Simulation summary

Q: What does PBEsol+DMFT give for indium-site iron (Fe_In) in Cu3Au-type InNi3 (substitution level 1/8)?
A: The largest lasting magnetic moment of any d shell in the paramagnetic regime is 2.574 Bohr magnetons and the largest instantaneous d-shell magnetic moment is 2.807 Bohr magnetons.

Q: What does r2SCAN give for AgAl2CuTe4 (space group I-42m)?
A: The directionally averaged hole effective mass (harmonic mean) is 0.288 m₀, the G_VRH is 21.45 GPa, the isotropic Young's modulus in the Voigt–Reuss–Hill (VRH) scheme is 56.64 GPa, the elastic constant C11 is 71.31 GPa, the elastic constant C12 is 45.35 GPa and the elastic constant C13 is 42.46 GPa.

Q: What does r2SCAN give for the (11-20) surface of ordered YP0.8Sb0.2 (space group R-3m) (8.0-Å-thick slab)?
A: The WF is 3.79 eV.

Task: estimate the HSE06 result for Pb2ScBiO6 (space group R-3).
Answer: me* 0.54 m₀

Q: What does r2SCAN give for a neutral potassium vacancy defect (Vac_K) (site 2 of 2) in K3O9Ta2Zr (space group P-3m1) (45 atoms per supercell)?
A: The DOS within ~0.4 eV of EF is 0.443 states/eV per atom.

Task: estimate the BEEF-vdW result for a neutral aluminum vacancy defect (Vac_Al) (6-fold site) in Al11Sr3 (space group Immm) (42 atoms per supercell).
Answer: DOS within ~0.4 eV of EF 0.392 states/eV per atom

Q: What does r2SCAN give for Cu3Mg2P (space group P63/mmc)?
A: The mean atomic volume is 13.8 Å3/atom.

Q: What does MS-PBEl give for the (110) surface of CoMn2V (space group Fm-3m) (4.0-Å-thick slab) (remark: doubtful)?
A: The DOS within ~0.2 eV of EF is 0.625 states/eV per atom, the degree of spin polarisation around EF is -37.48 % and the maximum local spin moment is 3.488 Bohr magnetons.

Task: estimate the r2SCAN result for barium-site cesium (Cs_Ba) in Ba2InO6W (space group Fm-3m) (substitution level 1/8).
Answer: lattice parameter along the a axis 8.269 Å, mean dopant–neighbour distance over the 12 closest atoms 3.015 Å and relative variation of the volume per atom 0.241 %

Q: What does PBEsol give for the (110) surface of Co3Fe4Ni2Pt (space group P4mm) (6.0-Å-thick slab)?
A: The WF is 5.04 eV.

Task: estimate the PBEsol result for neutral antisite molybdenum on the vanadium sublattice (Mo_V) in Mo2V (space group Cmcm) (36 atoms per supercell).
Answer: DOS within ~0.4 eV of EF 0.574 states/eV per atom

Q: What does HSE06 give for a slab cut parallel to the (001) plane of CaSn2Te3 (film thickness ~13 Å, {110}-oriented with respect to the parent cubic axes)?
A: The VBM depth below vacuum is 4.96 eV.

Q: What does r2SCAN+D3(BJ)-ATM+SOC give for the (001) surface of Mg3N3W (space group Cmcm) (11.1-Å-thick slab)?
A: The WF is 3.28 eV.

Q: What does HSE06 give for the (100) surface of Nb2Se (space group C2/m) (20.8 Å film) (remark: doubtful: it includes the strain energy of another functional's geometry)?
A: The surface formation energy is 0.98 J/m^2.

Task: estimate the r2SCAN result for neutral antisite titanium on the palladium sublattice (Ti_Pd) in CuInPdTi (space group F-43m) (32-atom supercell, elemental reference states).
Answer: formation energy E_f 1.96 eV

Q: What does PBEsol give for InSr3Zn (space group Cmcm)?
A: The bulk modulus K is 23 GPa.